gas-phase dissociative ionization e⁻ + Se(NMe2)2 → Se(NMe2) + NMe2⁺ (rearranged) + 2 e⁻ by PBE0-D3(BJ)//ωB97X-D3(BJ) (remark: not checked against measurements) => thermochemical onset at 0 K 7.58 eV
gas-phase dissociative ionization e⁻ + B(NMe2) → B + NMe2⁺ (rearranged) + 2 e⁻ by ωB97M-V//ωB97X-D3(BJ) (remark: not checked against measurements) => thermochemical onset at 0 K 11.01 eV